Calculated properties

According to HSE06, an N dangling bond (backed by two Si) with Se in place of the N near the interface of nitrided SiO2 on Si0.75Ge0.25(110) strained to Si (Si0.75Ge0.25 side of interface 2, d = 0.2 Å) (remark: one site in one model; the defect moves or rebonds away from this site; not checked against measurements) has a passivation reaction energy (negative if exothermic) exchanging atoms with trigonal Se and N2 molecules (Fermi level at mid-gap of Si0.75Ge0.25) of 0.73 eV.